{"compound": "tetragonal La₅SnSi₂O", "space_group": "I4/mcm", "method": "r2SCAN", "energy of formation [eV per atom]": -1.36}
{"compound": "hexagonal Co₂RhSb₃", "space_group": "P6₃/mmc", "method": "r2SCAN+rVV10", "remark": "the magnetic order is undecided", "net moment [μB per atom]": 0.00}
{"compound": "triclinic ScMoO₂", "space_group": "P1̄", "system": "spin polarization neglected", "method": "r2SCAN", "density [g/cm³]": 5.71, "cohesive energy [eV/atom]": 6.41, "states at Fermi level [per eV per atom]": 0.111}
{"compound": "ScGe3N5", "space_group": "P63/mmc", "method": "r2SCAN", "net moment [μB per atom]": 0.00}
{"compound": "triclinic FeIn₂Se₃S", "space_group": "P1", "method": "r2SCAN+rVV10", "density [g/cm³]": 5.20, "energy above competing phases [meV/atom]": 15, "cohesive energy [eV/atom]": 3.67}
{"compound": "triclinic Fe₃GaO₆", "space_group": "P1̄", "method": "r2SCAN+U", "volume [Å³ per atom]": 11.0}
{"compound": "tetragonal Ta₂B", "space_group": "I4/mcm", "method": "r2SCAN", "density [g/cm³]": 15.20, "energy above competing phases [meV/atom]": 33, "cohesive energy [eV/atom]": 7.95, "states at Fermi level [per eV per atom]": 0.44, "lab value": "density 15.18 g/cm³ (C16, X-ray density)"}
{"compound": "monoclinic Cs₂Au₂HgBi₂", "space_group": "C2/m", "method": "r2SCAN", "energy of formation [eV per atom]": -0.35}